First-principles data

At the r2SCAN+rVV10 level, a neutral vacant Bi site (VBi) in BiSb2Se4 in Cmcm shows a vacancy-induced Δμ_tot of 0.00 μ_B.
At the DFT (r2SCAN) level, a neutral vacant Ir site (VIr) in orthorhombic IrSi shows a vacancy-induced Δμ_tot of 0.00 μ_B.
According to r2SCAN+rVV10, a neutral vacant Zn site (VZn) in Cd2Zn2Te3Se in C2 has a vacancy-induced Δμ_tot of 0.86 μ_B.
According to DFT (r2SCAN), a neutral vacant S site (VS) in InTa2Se2S2 in Imm2 has a vacancy-induced Δμ_tot of 0.00 μ_B.
At the r2SCAN+rVV10 level, a neutral In vacancy in InTe in Fm-3m shows a vacancy-induced Δμ_tot of 0.00 μ_B.
According to DFT (r2SCAN), a neutral Al vacancy in Al7C3N3 in P63mc has a vacancy-induced Δμ_tot of 0.00 μ_B.
At the DFT (r2SCAN) level, a neutral vacant N site (VN) in Zr7N8 in P-1 shows a vacancy-induced Δμ_tot of 0.00 μ_B.
At the DFT (r2SCAN) level, a neutral O vacancy in TiTaO4 in I41md shows a vacancy-induced Δμ_tot of 0.00 μ_B.